First-principles data

rev-vdW-DF2 predicts that Cl2PSc2 (space group No. 164) has a formation energy from the elements of -2.01 eV atom⁻¹.
r2SCAN gives SrCu2O4 (space group Ibam) a formation energy from the elements of -1.45 eV atom⁻¹.
r2SCAN gives gamma-AgI a formation energy from the elements of -0.31 eV atom⁻¹. In the lab, it shows a formation enthalpy of -14.91 kcal/mol, or -0.3233 eV/atom (zinc blende (γ)).
r2SCAN predicts that SrTl5 (space group No. 189) has a formation energy from the elements of -0.18 eV atom⁻¹.
r2SCAN+rVV10 predicts that I4MgN2Zr2 (space group No. 12) has a formation energy from the elements of -1.37 eV atom⁻¹.
PBEsol gives K2TaNbO6 (space group R3m) a formation energy from the elements of -2.67 eV atom⁻¹.
r2SCAN predicts that Nb2O5 (space group No. 55) has a formation energy from the elements of -2.85 eV atom⁻¹. In experiments on Nb2O5 (phase not stated), the formation enthalpy is -1905 kJ/mol, or -2.821 eV/atom (298 K).
r2SCAN gives AuInPd2 (space group No. 139) a formation energy from the elements of -0.46 eV atom⁻¹.
r2SCAN predicts that IrSc3 (space group No. 62) has a formation energy from the elements of -0.66 eV atom⁻¹.
r2SCAN predicts that cubic BaF2 has a formation energy from the elements of -4.18 eV atom⁻¹. As measured, it has a formation enthalpy of -286.9 kcal/mol (single crystal, 298 K).
PBE gives AcSi2Tc2 (space group No. 139) a formation energy from the elements of -0.52 eV atom⁻¹.
r2SCAN gives Gd2H4S (space group R-3m) a formation energy from the elements of -1.15 eV atom⁻¹.